First-principles data

crystal & space group & case & theory & remark & principal ⁷Li hyperfine value (smallest in size) [MHz] & principal ⁷Li hyperfine value (middle in size) [MHz] & principal ⁷Li hyperfine value (largest in size) [MHz] \\
\hline
beta-Ga$_{2}$O$_{3}$ & C2/m & S$_\text{O}$-Li$_\text{Ga}$ pair, charge +1, spin 1/2, on the Ga site with 4 O at a mean 1.84 Å and the O site with 3 Ga at a mean 1.91 Å, about C1 symmetry, nucleus: Li with 4 O at 1.79 to 2.22 Å, 1 S at 2.47 Å and 1 Ga at 2.50 Å, part of the defect, 2.47 Å from the atom with the most spin & HSE06 & this charge is never the stable one & 1.47 & -1.73 & -2.01 \\